First-principles data

[DFT-r2SCAN] low-density amorphous InGaZnO4 (5.53 g/cm³), O atom (neighbours Ga at 1.81 Å (which has 5 O), Zn at 2.00 Å (5 O), In at 2.06 Å (6 O), Zn at 2.45 Å (5 O); 2.5 Å from the defect) at interstitial H (charge -1; as H on metal; nearest metals Zn at 1.7 Å, Ga at 1.8 Å, Zn at 2.2 Å, Ga at 2.9 Å and Ga at 3.1 Å) (remark: such values missed their lab check; a learned potential made the glass; usually not the lowest form at this charge; the sign means little, as η is near 1): electric quadrupole coupling constant C_Q of the O-17 nucleus = -3.84 MHz, electric field gradient asymmetry parameter = 0.90
[optB88-vdW//r²SCAN+rVV10] amorphous SiO2 film surface with an areal OH density of 4.1/nm², MoCl5 adsorbed on a full inhibitor layer of butyl(dimethylamino)dimethylsilane (bound by SiMe2(nBu)(NMe2) + H* → SiC6H15* + C2H7N; 2.1 per nm²), 1.45 nm² surface unit cell (remark: not checked against measurements; one patch of a glass that a learned potential made; the slab has a lower form): molecular adsorption energy, E(surface + molecule) − E(surface) − E(molecule) = -0.88 eV